Calculations on the Co-Pt-Al compound CoPt$_{2}$Al$_{5}$ (I4/mmm, No. 139) with EAM (force field) yield a G$_{VRH}$ of 50.80 GPa, a Young's modulus E in the Hill approximation of 136.4 GPa, an elastic stiffness coefficient c$_{11}$ of 199.5 GPa, an elastic stiffness coefficient c$_{12}$ of 128.6 GPa, an elastic stiffness coefficient c$_{13}$ of 117.6 GPa and an elastic stiffness coefficient c$_{33}$ of 181.0 GPa.

Calculations on InAl5AsSb5 (P3m1) with MACE-MPA-0 (machine-learned potential) yield a G$_{VRH}$ of 23.29 GPa, a Young's modulus E in the Hill approximation of 60.56 GPa, an elastic stiffness coefficient c$_{11}$ of 85.39 GPa, an elastic stiffness coefficient c$_{12}$ of 33.68 GPa, an elastic stiffness coefficient c$_{13}$ of 30.48 GPa and an elastic stiffness coefficient c$_{33}$ of 95.22 GPa.

With PET-OMAD-S (machine-learned potential), we obtain for LiCdInTe$_{2}$Se (P1, No. 1) (P1 ordering, 56% unlike pairs) a G$_{VRH}$ of 11.47 GPa, a Young's modulus E in the Hill approximation of 30.55 GPa, a highest Γ-point phonon frequency of the simulation cell of 396.9 1/cm, a configurational energy (Cm ordering taken as zero) of 12.04 meV per atom, a Poisson's ratio (Voigt–Reuss–Hill average) of 0.332 and an aggregate compressional wave velocity V$_{P}$ of 2.976 km/s.

Calculations on the cesium barium telluride Cs$_{2}$BaTe$_{2}$ (Ibam, No. 72) with PET-OMAD-S+D3(BJ) (machine-learned potential) yield a G$_{VRH}$ of 2.46 GPa, a Young's modulus E in the Hill approximation of 6.93 GPa, a Poisson's ratio (Voigt–Reuss–Hill average) of 0.406, an aggregate compressional wave velocity V$_{P}$ of 1.911 km/s, a transverse sound velocity v$_{t}$ of the polycrystalline aggregate of 0.759 km/s and a Debye temperature from elastic constants of 68.97 K.

Calculations on Mn$_{6}$B$_{2}$Si (Immm, No. 71) with MACE-MPA-0 (machine-learned potential) yield a G$_{VRH}$ of 119.2 GPa, a Young's modulus E in the Hill approximation of 292.8 GPa, a Poisson's ratio (Voigt–Reuss–Hill average) of 0.228, an aggregate compressional wave velocity V$_{P}$ of 6.882 km/s, a transverse sound velocity v$_{t}$ of the polycrystalline aggregate of 4.083 km/s and a Debye temperature from elastic constants of 629.2 K.

With EAM (force field), we obtain for Pd5Au (P4/mmm) a G$_{VRH}$ of 43.93 GPa, a Young's modulus E in the Hill approximation of 122.2 GPa, an elastic stiffness coefficient c$_{11}$ of 258.9 GPa, an elastic stiffness coefficient c$_{12}$ of 131.6 GPa, an elastic stiffness coefficient c$_{13}$ of 170.6 GPa and an elastic stiffness coefficient c$_{33}$ of 220.1 GPa.

With PET-OMAD-S (machine-learned potential), we obtain for MgCd4Se5 (I-4) a G$_{VRH}$ of 13.97 GPa, a Young's modulus E in the Hill approximation of 38.29 GPa, an elastic stiffness coefficient c$_{11}$ of 64.34 GPa, an elastic stiffness coefficient c$_{12}$ of 39.57 GPa, an elastic stiffness coefficient c$_{13}$ of 44.06 GPa and an elastic stiffness coefficient c$_{33}$ of 59.61 GPa.

With r2SCAN, we obtain for the Pu-Tl compound PuTl$_{3}$ (Pm$\bar{3}$m, No. 221) (remark: doubtful) a G$_{VRH}$ of 15.42 GPa, a Young's modulus E in the Hill approximation of 41.71 GPa, a Poisson's ratio (Voigt–Reuss–Hill average) of 0.353, an aggregate compressional wave velocity V$_{P}$ of 2.274 km/s, a transverse sound velocity v$_{t}$ of the polycrystalline aggregate of 1.084 km/s and a Debye temperature from elastic constants of 120.8 K.

Calculations on the lead mercury telluride PbHg$_{3}$Te$_{4}$ (P$\bar{4}$3m, No. 215) with PBEsol yield a G$_{VRH}$ of 4.11 GPa, a Young's modulus E in the Hill approximation of 11.89 GPa, an elastic stiffness coefficient c$_{11}$ of 43.72 GPa, an elastic stiffness coefficient c$_{12}$ of 33.57 GPa, an elastic stiffness coefficient c$_{44}$ of 3.57 GPa and a Poisson's ratio (Voigt–Reuss–Hill average) of 0.446.

With MACE-MPA-0 (machine-learned potential), we obtain for Ni2AuCuSn4 (P-3m1) a G$_{VRH}$ of 34.70 GPa, a Young's modulus E in the Hill approximation of 91.71 GPa, an elastic stiffness coefficient c$_{11}$ of 124.2 GPa, an elastic stiffness coefficient c$_{12}$ of 71.98 GPa, an elastic stiffness coefficient c$_{13}$ of 54.00 GPa and an elastic stiffness coefficient c$_{33}$ of 163.1 GPa.

With PBEsol, we obtain for KB$_{2}$SbO$_{6}$ (R$\bar{3}$, No. 148) a G$_{VRH}$ of 36.36 GPa, a Young's modulus E in the Hill approximation of 91.15 GPa, an elastic stiffness coefficient c$_{11}$ of 186.1 GPa, an elastic stiffness coefficient c$_{12}$ of 35.45 GPa and an elastic stiffness coefficient c$_{13}$ of 35.37 GPa.

With SevenNet-0 (machine-learned potential), we obtain for the indium gallium aluminum nitride InGa$_{4}$Al$_{2}$N$_{7}$ (R3m, No. 160) a G$_{VRH}$ of 83.46 GPa, a Young's modulus E in the Hill approximation of 216.6 GPa, an elastic stiffness coefficient c$_{11}$ of 312.6 GPa, an elastic stiffness coefficient c$_{12}$ of 119.9 GPa, an elastic stiffness coefficient c$_{13}$ of 96.64 GPa and an elastic stiffness coefficient c$_{33}$ of 352.4 GPa.

Calculations on the barium calcium copper oxide BaCaCu$_{4}$O$_{6}$ (Pmm2, No. 25) with MACE-MPA-0 (machine-learned potential) yield a G$_{VRH}$ of 31.64 GPa, a Young's modulus E in the Hill approximation of 82.33 GPa, a Poisson's ratio (Voigt–Reuss–Hill average) of 0.301, an aggregate compressional wave velocity V$_{P}$ of 4.652 km/s, a transverse sound velocity v$_{t}$ of the polycrystalline aggregate of 2.481 km/s and a Debye temperature from elastic constants of 340.7 K.

With MACE-MPA-0 (machine-learned potential), we obtain for InAl$_{5}$As$_{3}$Sb$_{3}$ (P3m1, No. 156) a G$_{VRH}$ of 25.73 GPa, a Young's modulus E in the Hill approximation of 67.05 GPa, an elastic stiffness coefficient c$_{11}$ of 95.85 GPa, an elastic stiffness coefficient c$_{12}$ of 38.10 GPa, an elastic stiffness coefficient c$_{13}$ of 34.46 GPa and an elastic stiffness coefficient c$_{33}$ of 104.3 GPa.

With PET-OMat-S (machine-learned potential), we obtain for the Mo-Pt-Al compound Mo$_{3}$Pt$_{12}$Al (P4/mmm, No. 123) a G$_{VRH}$ of 88.79 GPa, a Young's modulus E in the Hill approximation of 236.8 GPa, an elastic stiffness coefficient c$_{11}$ of 328.7 GPa, an elastic stiffness coefficient c$_{12}$ of 192.7 GPa, an elastic stiffness coefficient c$_{13}$ of 190.1 GPa and an elastic stiffness coefficient c$_{33}$ of 327.2 GPa.

Calculations on the W-Co-Cu compound W$_{2}$Co$_{3}$Cu (R$\bar{3}$m, No. 166) (in the unit cell of Nb$_{2}$Co$_{3}$Cu) with PET-OMat-S (machine-learned potential) yield a G$_{VRH}$ of 97.27 GPa, a Young's modulus E in the Hill approximation of 251.6 GPa, an elastic stiffness coefficient c$_{11}$ of 333.9 GPa, an elastic stiffness coefficient c$_{12}$ of 137.8 GPa, an elastic stiffness coefficient c$_{13}$ of 134.3 GPa and an elastic stiffness coefficient c$_{33}$ of 345.0 GPa.